Calculated properties

- tetragonal Pd5HgAs [P4/mmm]: optB88-vdW average DOS within approximately ±0.4 eV of the Fermi level 0.434 states/eV per atom
- tetragonal AuGa2 [I4/mmm], Zn substituting for Ga, -1% (001) epitaxial strain, dopant fraction 1/16: PBEsol cell length a 4.258 angstrom, lattice parameter c 6.203 angstrom, average of the 4 shortest interatomic distances from the doping site 2.634 angstrom, volumetric strain based on volume per atom -0.520 %
- Pd2CuAl [I4/mmm], (100) surface, 10.0 Å film: r²SCAN+D3(BJ)-ATM specific surface energy 1.96 J/m^2
- Nb5CrMn4 [P4/mmm], (110) surface, 8.6 Å film: r²SCAN+rVV10 electron work function 4.60 eV
- Ca2Pd3Bi [R-3m], Sr substituting for Ca, 6.25% Sr: r²SCAN average DOS within approximately ±0.4 eV of the Fermi level 0.437 states/eV per atom
- triclinic Mg2VI6 [P-1], Br substituting for I (next to 3 Mg), 1/24 substitution: HSE06+D3(BJ) ΔE_sub -0.42 eV
- trigonal La9In3C2 [P-3m1], neutral native In interstitial, supercell size: 28 atoms, reference: pure elements: r²SCAN+SOC (remark: doubtful: it includes the strain energy of another functional's geometry) formation energy E_f 1.03 eV
- ZrPtSi [P63mc], Fe substituting for Pt, 1 in 12: PET-OMat-S (machine-learned potential) ΔE_sub 1.17 eV